[transition-state theory on optB88-vdW//r2SCAN+rVV10] a-TiO2 (4.1 OH/nm²), reaction [C6H5N]H* + Ru(EtCp)2 → [C6H5N]Ru(EtCp)* + EtCpH (Ru(EtCp)2 = bis(ethylcyclopentadienyl)ruthenium) at a full inhibitor layer of aniline (bound by aniline + OH* → C6H6N* + H2O; 2.7 per nm²), 1.46 nm² supercell, gas pressure 10 Pa (remark: not checked against measurements; an unconfirmed saddle; one patch of a glass that a learned potential made; the separated products may be too high; with estimated vibrations): log10(net TOF / s⁻¹) at 150 °C, without competing reactions = -15.2, log10(net TOF / s⁻¹) at 250 °C, without competing reactions = -11.2, log10(net TOF / s⁻¹) at 350 °C, without competing reactions = -9.7
[DFT (PBEsol)] amorphous SiO2 with a surface OH density of 4.1 nm⁻², band of the rock of CH3 bonded to N (mixed with the rock of CH3 bonded to C; the higher in wavenumber of 2 such; 2 modes per cell) at the reacting site after the step O-H* + O-Hf(NEtMe)3* → (O)2Hf(NEtMe)2* + HNEtMe (earlier: Hf(NEtMe)4 binds at O-H and loses NEtMe as HNEtMe), cell area 1.5 nm² (remark: not checked against measurements; one small patch, and a learned potential made the glass; the product may have lower forms): IR intensity per cell with the field normal to the surface = 39 km/mol